crystal & symmetry & case & theory & remark & result \\
\hline
B3P2As & P3m1 & - & HSE06 & - & calculated widest gap near the Fermi level 1.794 eV; calculated gap between filled and empty levels 1.794 eV \\
MgScAlO$_4$ & Imma & neutral interstitial F (F$_{i}$), pure-element reservoirs, 28-atom supercell & LDA & doubtful: it includes the strain energy of another functional's geometry & formation energy 0.56 eV \\
CdHg$_3$S$_2$Te$_2$ & R3m & - & PBEsol & without LO-TO splitting & highest zone-center phonon 264 cm⁻¹ \\
La$_2$CoZnBi & P4/mmm & neutral interstitial H (H$_{i}$), cell size N$_{atoms}$ = 30 & PBEsol & - & density of states within about 0.4 eV of the Fermi level 0.408 states/eV per atom \\
TiIn & - & thin film exposing the (001) face, film thickness ca. 10 Å, Miller–Bravais indices {10-10} in the hexagonal parent, Ga substitution at the outermost In positions & HSE06 & doubtful & work function 4.47 eV \\
La2YNi2B2N3 & I4/mmm & S substituting for N (next to 1 B), 1 in 15 & HSE06 & - & density of states within about 0.4 eV of the Fermi level 0.258 states/eV per atom \\
Sc4PtPd2Zn & R-3m & Lu substituting for Sc (14-fold site), 1 in 16 & MACE-MPA-0 (machine-learned potential) & - & substitution energy -0.05 eV \\
La$_2$Zr$_3$Zn$_2$ & R3m & - & vdW-DF-cx & doubtful: it includes the strain energy of another functional's geometry & formation energy -0.05 eV per atom \\